Calculated properties

With r²SCAN+rVV10, we obtain for InVBr<sub>3</sub> (Cmcm, no. 63) a volume of 28.5 Å³/atom.

Calculations on CoOs<sub>2</sub>Be<sub>3</sub> (P6<sub>3</sub>/mmc, no. 194) with GGA-PBE yield a volume of 10.1 Å³/atom.

Calculations on manganese orthogermanate (Mn<sub>2</sub>GeO<sub>4</sub>) (Fddd, no. 70) with r²SCAN+U yield a volume of 12.0 Å³/atom.

With GGA-PBE, we obtain for MgTaNbO6 (P3) a volume of 12.0 Å³/atom.